DFT results

TiN (titanium nitride) (space group Fm-3m), cleavage along a (100) plane doped with Pt at Ti sites, 2.79 Pt/nm² (1 per 4 in-plane primitive cells), charge-neutral cell, cleaved between planes 2.12 Å apart, Ti and N in the outermost layer of both faces by r2SCAN meta-GGA -> unrelaxed separation energy at an opening displacement of 2.2 Å 2.628 J/m2, unrelaxed W_sep at large separation 2.966 J/m2
TiC (titanium carbide) (space group Fm-3m), (210) cleavage, cleavage across an interplanar gap of 0.97 Å, exposing Ti and C atoms on each side by r2SCAN meta-GGA -> unrelaxed separation energy at an opening displacement of 0.15 Å 0.210 J/m2, unrelaxed separation energy at an opening displacement of 0.3 Å 0.699 J/m2, unrelaxed separation energy at an opening displacement of 0.45 Å 1.319 J/m2, unrelaxed separation energy at an opening displacement of 0.55 Å 1.759 J/m2, unrelaxed separation energy at an opening displacement of 0.6 Å 1.981 J/m2, unrelaxed separation energy at an opening displacement of 0.8 Å 2.837 J/m2